Computed values

[r2SCAN+U] Cs3Co(NO2)6 (cesium cobaltinitrite) (Fm-3, No. 202): occupation n_5p per Cs atom = 6.0, VBM-referenced center of mass of the occupied Cs 5p partial DOS = -6.10 eV, occupation n_3d per Co atom = 7.5, VBM-referenced center of mass of the occupied Co 3d partial DOS = -1.86 eV, occupation n_2p per N atom = 2.5, VBM-referenced center of mass of the occupied N 2p partial DOS = -7.02 eV
[r2SCAN] NaZr2(AsO4)3 (R-3c): occupation n_4d per Zr atom = 1.7, VBM-referenced center of mass of the occupied Zr 4d partial DOS = -3.35 eV, occupation n_4s per As atom = 0.5, VBM-referenced center of mass of the occupied As 4s partial DOS = -8.30 eV, occupation n_4p per As atom = 1.1, VBM-referenced center of mass of the occupied As 4p partial DOS = -4.62 eV
[r2SCAN+rVV10] Ba2ZnBiAs (Cmc21, No. 36): occupation n_6p per Bi atom = 4.8, Bi 6p-band center vs. E_F (occupied states) = -1.64 eV, occupation n_4s per As atom = 1.8, As 4s-band center vs. E_F (occupied states) = -10.32 eV, occupation n_4p per As atom = 4.8, As 4p-band center vs. E_F (occupied states) = -2.12 eV
[r2SCAN] ordered V3Sn0.5Ge0.5 (Amm2, No. 38): occupation n_3d per V atom = 4.0, V 3d-band center vs. E_F (occupied states) = -1.60 eV, occupation n_5s per Sn atom = 1.3, Sn 5s-band center vs. E_F (occupied states) = -8.71 eV, occupation n_5p per Sn atom = 3.2, Sn 5p-band center vs. E_F (occupied states) = -3.60 eV
[r2SCAN] Cs3TeF8 (I-42m, No. 121): occupation n_5p per Cs atom = 5.9, VBM-referenced center of mass of the occupied Cs 5p partial DOS = -7.13 eV, occupation n_5s per Te atom = 1.4, VBM-referenced center of mass of the occupied Te 5s partial DOS = -9.48 eV, occupation n_5p per Te atom = 1.3, VBM-referenced center of mass of the occupied Te 5p partial DOS = -6.53 eV
[r2SCAN+rVV10] Sr2LaNpP4 (P2/m): occupation n_5d per La atom = 2.0, occupation n_4f per La atom = 0.2, La 4f-band center vs. E_F (occupied states) = -1.15 eV, occupation n_6d per Np atom = 2.6, occupation n_5f per Np atom = 3.9, Np 5f-band center vs. E_F (occupied states) = -1.22 eV
[r2SCAN+rVV10] Rb3Mn2S4 (C2/c, No. 15): occupation n_4p per Rb atom = 6.0, Rb 4p-band center vs. E_F (occupied states) = -10.85 eV, occupation n_3d per Mn atom = 5.3, Mn 3d-band center vs. E_F (occupied states) = -2.67 eV, occupation n_3p per S atom = 5.1, S 3p-band center vs. E_F (occupied states) = -2.31 eV
[r2SCAN+rVV10] C10H7BF2 (P21/c, No. 14): occupation n_2p per F atom = 5.5, VBM-referenced center of mass of the occupied F 2p partial DOS = -6.53 eV
[r2SCAN] K3H5P4O14 (C2/c, No. 15): occupation n_3p per K atom = 6.0, VBM-referenced center of mass of the occupied K 3p partial DOS = -10.47 eV, occupation n_1s per H atom = 0.4, VBM-referenced center of mass of the occupied H 1s partial DOS = -7.33 eV, occupation n_3p per P atom = 1.1, VBM-referenced center of mass of the occupied P 3p partial DOS = -5.11 eV
[r2SCAN+U] CaV4O6 (P21/m): occupation n_3d per V atom = 3.4, VBM-referenced center of mass of the occupied V 3d partial DOS = -2.49 eV, occupation n_2p per O atom = 5.1, VBM-referenced center of mass of the occupied O 2p partial DOS = -5.35 eV
[r2SCAN] Ti3Rh2Ga3 (P-62m, No. 189): occupation n_3d per Ti atom = 2.8, Ti 3d-band center vs. E_F (occupied states) = -2.26 eV, occupation n_4d per Rh atom = 8.3, Rh 4d-band center vs. E_F (occupied states) = -3.50 eV, occupation n_4s per Ga atom = 1.1, Ga 4s-band center vs. E_F (occupied states) = -6.70 eV
[r2SCAN] TiP2O7 (titanium pyrophosphate) (C2/c, No. 15): occupation n_3d per Ti atom = 1.9, VBM-referenced center of mass of the occupied Ti 3d partial DOS = -3.76 eV, occupation n_3p per P atom = 1.1, VBM-referenced center of mass of the occupied P 3p partial DOS = -5.30 eV, occupation n_2p per O atom = 5.0, VBM-referenced center of mass of the occupied O 2p partial DOS = -2.84 eV
[r2SCAN] SmMgIn (P-62m, No. 189): occupation n_5d per Sm atom = 2.2, Sm 5d-band center vs. E_F (occupied states) = -1.73 eV, occupation n_5s per In atom = 1.3, In 5s-band center vs. E_F (occupied states) = -5.87 eV, occupation n_5p per In atom = 3.1, In 5p-band center vs. E_F (occupied states) = -1.82 eV
[r2SCAN] La2MgIn (P4/mmm): occupation n_5p per In atom = 2.3, In 5p-band center vs. E_F (occupied states) = -1.33 eV
[r2SCAN+rVV10] KPbInCl6 (P-31c, No. 163): occupation n_3p per K atom = 6.0, VBM-referenced center of mass of the occupied K 3p partial DOS = -11.47 eV, occupation n_6s per Pb atom = 2.0, VBM-referenced center of mass of the occupied Pb 6s partial DOS = -5.54 eV, occupation n_6p per Pb atom = 1.2, occupation n_5s per In atom = 0.8
[r2SCAN] Mg5IrAg4 (P4/mmm, No. 123): occupation n_5d per Ir atom = 8.7, Ir 5d-band center vs. E_F (occupied states) = -2.15 eV, occupation n_4d per Ag atom = 9.9, Ag 4d-band center vs. E_F (occupied states) = -5.37 eV
[r2SCAN] Ni7Zn2Ga3 (Fmmm, No. 69): occupation n_3d per Ni atom = 8.9, Ni 3d-band center vs. E_F (occupied states) = -2.03 eV, occupation n_3d per Zn atom = 9.9, Zn 3d-band center vs. E_F (occupied states) = -7.79 eV, occupation n_4s per Ga atom = 1.3, Ga 4s-band center vs. E_F (occupied states) = -7.77 eV
[r2SCAN] Ti3Pd2Al3 (Immm, No. 71): occupation n_3d per Ti atom = 2.9, Ti 3d-band center vs. E_F (occupied states) = -1.72 eV, occupation n_4d per Pd atom = 9.3, Pd 4d-band center vs. E_F (occupied states) = -3.88 eV, occupation n_3p per Al atom = 2.4, Al 3p-band center vs. E_F (occupied states) = -3.10 eV
[r2SCAN+rVV10] Pt3GeBi5 (P31m): occupation n_5d per Pt atom = 9.0, Pt 5d-band center vs. E_F (occupied states) = -3.76 eV, occupation n_4s per Ge atom = 1.7, Ge 4s-band center vs. E_F (occupied states) = -8.04 eV, occupation n_4p per Ge atom = 2.6, Ge 4p-band center vs. E_F (occupied states) = -3.10 eV
[r2SCAN] BaPt3Au2 (P6/mmm, No. 191): occupation n_5p per Ba atom = 6.0, Ba 5p-band center vs. E_F (occupied states) = -12.97 eV, occupation n_5d per Pt atom = 9.2, Pt 5d-band center vs. E_F (occupied states) = -2.58 eV, occupation n_5d per Au atom = 9.7, Au 5d-band center vs. E_F (occupied states) = -4.33 eV
[r2SCAN+rVV10] FrNiPS4 (I4/mcm, No. 140): occupation n_3d per Ni atom = 8.8, VBM-referenced center of mass of the occupied Ni 3d partial DOS = -1.12 eV, occupation n_3p per P atom = 2.8, occupation n_3p per S atom = 4.6, VBM-referenced center of mass of the occupied S 3p partial DOS = -3.37 eV
[r2SCAN] Cu2MgTiSe4 (I-42m, No. 121): occupation n_3d per Cu atom = 9.8, VBM-referenced center of mass of the occupied Cu 3d partial DOS = -1.63 eV, occupation n_3d per Ti atom = 2.6, VBM-referenced center of mass of the occupied Ti 3d partial DOS = -2.35 eV, occupation n_4p per Se atom = 4.9, VBM-referenced center of mass of the occupied Se 4p partial DOS = -3.18 eV
[r2SCAN+rVV10] CeSeSI2 (C2/m, No. 12): occupation n_5d per Ce atom = 2.2, occupation n_4f per Ce atom = 1.1, VBM-referenced center of mass of the occupied Ce 4f partial DOS = -0.74 eV, occupation n_4p per Se atom = 4.0, VBM-referenced center of mass of the occupied Se 4p partial DOS = -2.28 eV, occupation n_3p per S atom = 4.2
[r2SCAN+rVV10] Rb2Cu2MnTe4 (C2/m, No. 12): occupation n_5s per Te atom = 1.8, Te 5s-band center vs. E_F (occupied states) = -10.91 eV, occupation n_5p per Te atom = 4.8, Te 5p-band center vs. E_F (occupied states) = -2.32 eV
[r2SCAN] Zr3Al3Si2 (P-62m, No. 189): occupation n_4d per Zr atom = 3.3, Zr 4d-band center vs. E_F (occupied states) = -2.35 eV, occupation n_3p per Al atom = 2.2, Al 3p-band center vs. E_F (occupied states) = -3.49 eV, occupation n_3p per Si atom = 3.0, Si 3p-band center vs. E_F (occupied states) = -3.65 eV
[r2SCAN+rVV10] BaEr2Se4 (Pnma): occupation n_5p per Ba atom = 6.0, VBM-referenced center of mass of the occupied Ba 5p partial DOS = -12.49 eV, occupation n_5d per Er atom = 1.8, occupation n_4p per Se atom = 4.9, VBM-referenced center of mass of the occupied Se 4p partial DOS = -1.90 eV
[r2SCAN+rVV10] Ba4PtSeBr2 (P2/m): occupation n_4p per Br atom = 5.8, Br 4p-band center vs. E_F (occupied states) = -5.91 eV
[r2SCAN] ordered AuIn0.5Al1.5 (P-4m2, No. 115): occupation n_3p per Al atom = 2.2, Al 3p-band center vs. E_F (occupied states) = -3.79 eV
[r2SCAN+U] MnSnF6 (Fm-3m): occupation n_2p per F atom = 5.7, VBM-referenced center of mass of the occupied F 2p partial DOS = -4.25 eV
[r2SCAN+rVV10] C11H13N2O5PZn (P21, No. 4): occupation n_2p per N atom = 3.6, VBM-referenced center of mass of the occupied N 2p partial DOS = -7.47 eV, occupation n_1s per H atom = 0.6, VBM-referenced center of mass of the occupied H 1s partial DOS = -6.55 eV, occupation n_3d per Zn atom = 9.9, VBM-referenced center of mass of the occupied Zn 3d partial DOS = -5.63 eV
[r2SCAN] Ba2Cu2In (Cmmm, No. 65): occupation n_5p per Ba atom = 6.0, Ba 5p-band center vs. E_F (occupied states) = -13.87 eV, occupation n_3d per Cu atom = 9.9, Cu 3d-band center vs. E_F (occupied states) = -2.82 eV, occupation n_5s per In atom = 1.7, In 5s-band center vs. E_F (occupied states) = -5.06 eV
[r2SCAN] Pd2PtAg9 (P4/mmm, No. 123): occupation n_4d per Pd atom = 9.6, Pd 4d-band center vs. E_F (occupied states) = -1.99 eV, occupation n_5d per Pt atom = 9.4, Pt 5d-band center vs. E_F (occupied states) = -2.10 eV, occupation n_4d per Ag atom = 9.9, Ag 4d-band center vs. E_F (occupied states) = -4.46 eV